At the DFT code (PBE-D4) level, Zn ZIF with F at position 2 and F at 4 and 5 shows an index of refraction (n) of 1.296, an εs of 1.97 and a density (calc.) of 1.27 g/cc. At the DFT-r2SCAN level, NaPF6 [Fm-3m] shows a ΔEf of -3.0 eV per atom. According to VASP (PBEsol), a crystal of MoS2 grown under hydrogen at 10^0 bar, anion share 0.75 and a temperature of 1100 °C, with phosphorus doping of 10^20.62 per cm³ (remark: hydrogen from H2 or its compound with the anion, whichever gives it the lower chemical potential; in holes, at the solubility limit) has a log₁₀(doping limit/cm⁻³) of 18.26. At the rev-vdW-DF2 level, Li2PbZn3Cl12 [P21/c] shows a net magnetization of 0.0 μB per atom. According to optB86b-vdW, LiClO3 [R-3] has a ΔEf of -0.8 eV per atom. Experimentally, LiClO3 (phase not stated) has a formation enthalpy of -88.2 kcal/mol (298 K). According to DFT-r2SCAN, Ac2Pt [Pnma] has a volume per atom of 40 A^3/atom. At the DFT-r2SCAN level, PtRhF5 [C2/c] shows a net magnetization of 0.0 μB per atom. At the DFT-PBE level, SrBeSi [P6_3/mmc] shows a volumetric mass density of 3.20 g/cc, a cohesive energy (E_coh) of 3.57 eV per atom and a density of states at the Fermi energy of 0.30 per eV per atom.